Computed values

Compound & Space group & System & Functional & Remark & Result & observed \\
\hline
O3PbSi & Pm-3m, no. 221 & - & MS2 & - & reciprocal of the direction-averaged inverse hole effective mass 0.463 m_e & - \\
PbTiGe2O7 & C2 & - & GGA-PBEsol & - & atomic volume 13 Å³/atom & - \\
Cu6SnO8 & Fm-3m & - & BLYP & doubtful: it includes the strain energy of another functional's geometry & ΔH_f -0.8 eV/atom & - \\
Mg2TiO4 & Imma & at 16 GPa & HSE12 & - & calculated smallest valence-to-conduction band gap at the same k-point 5.775 eV & - \\
Ca6SSe3Te2 & C2/m & - & SevenNet-l3i5 (machine-learned potential) & - & ΔH_f -1.9 eV/atom & - \\
Au2CuSn4 & C2/m & at 0.5 GPa & WC & - & calculated band-gap energy 0.0 eV & - \\
AsAu2Cs & Cmcm, no. 63 & - & r²SCAN & - & atomic volume 33 Å³/atom & - \\
Ra2SH2 & I4/mmm & - & PET-MAD-S 1.6 (machine-learned potential) & - & atomic volume 25 Å³/atom & - \\
CdCl6In2Sr & R3, no. 146 & - & r²SCAN & - & reciprocal of the direction-averaged inverse hole effective mass 3.565 m_e; Hill shear modulus 4.35 GPa; Hill Young's modulus E_H 12.25 GPa; second-order elastic constant C11 36.21 GPa; second-order elastic constant C12 30.01 GPa & - \\
Heusler MnCo2Si & Fm-3m & - & r²SCAN & - & density of electronic states g(E) within roughly 0.2 eV on either side of the Fermi level 0.279 states/eV per atom; average electron speed at the Fermi level 5.636 10⁵ m/s; near-E_F spin polarization 99.04 %; largest single-site spin moment (m_max) 3.149 Bohr magnetons & ordered moment = 3.57 μB (Heusler, for Mn) \\
ordered W0.5Mo0.5S3 & P3m1, no. 156 & - & r²SCAN & doubtful: the gap is so narrow that the bands may be crossed or inverted & calculated band-gap energy 0.1 eV & - \\
Cu2Se4Sr & I41/a, no. 88 & - & optPBE-vdW & - & atomic volume 25 Å³/atom & - \\
Br5Lu2 & P21/m, no. 11 & +3% uniaxial strain along [010], other dimensions held & rVV10 & doubtful: the average over energy may be far from the value at the Fermi level itself, and can even change the other way & density of electronic states g(E) within roughly 0.4 eV on either side of the Fermi level 0.373 states/eV per atom & - \\
ordered Ta2.5Nb1.5N3 & C2/m, no. 12 & - & HSE12+SOC & - & atomic volume 12 Å³/atom & - \\
F2OP2Sr2Ti2 & I4/mmm, no. 139 & - & r²SCAN & - & density of electronic states g(E) within roughly 0.2 eV on either side of the Fermi level 0.377 states/eV per atom & - \\
Al2BGaN4 & P2/m, no. 10 & - & MS0 & - & reciprocal of the direction-averaged inverse hole effective mass 0.609 m_e & - \\
ordered Mg0.5Zn0.5Se & R3m, no. 160 & - & r²SCAN & - & ρ 4.203 g/cc; mean NN distance 2.491 Å; lattice parameter along the a axis 4.098 Å; cell parameter along the c axis 40.36 Å; mean distance between the selenium site and the 4 closest atoms 2.515 Å & - \\
AlCuPt2 & P4/mmm, no. 123 & - & r²SCAN & - & lattice parameter along the a axis 3.969 Å; cell parameter along the c axis 3.491 Å; ρ 14.51 g/cc; mean NN distance 2.643 Å; d_min(Pt–any atom) 2.643 Å & - \\
ordered Al0.4Ga0.6As & Imm2, no. 44 & - & GW (G₀W₀@r²SCAN) & doubtful: the k-points may have missed a band edge, or a crossing of bands & calculated band-gap energy 2.0 eV & Al0.4Ga0.6As (alloy, F-43m): band gap = 1.92 eV (film, 296 K, band-edge photoluminescence peak energy, composition by AES) \\
Ni3Ti & R-3m, no. 166 & - & revTPSS & - & density of electronic states g(E) within roughly 0.4 eV on either side of the Fermi level 0.358 states/eV per atom & - \\
MgCd3O4 & Pmmm & +3% biaxial strain in the (001) plane, other dimensions held & HSE & - & calculated smallest valence-to-conduction band gap at the same k-point 1.197 eV; mean in-plane normal stress in the tension-positive convention 8.726 GPa & - \\
Ba2VInAl2S8 & P-42m & on the lattice of Sr2VInAl2S8 & HSE & - & calculated band-gap energy 2.6 eV & - \\
Au4Rh4Zr & I4/mmm, no. 139 & - & r²SCAN & - & density of electronic states g(E) within roughly 0.2 eV on either side of the Fermi level 0.913 states/eV per atom & - \\
Ni7W & P-6m2, no. 187 & - & MACE-MPA-0 (machine-learned potential) & - & atomic volume 11 Å³/atom & - \\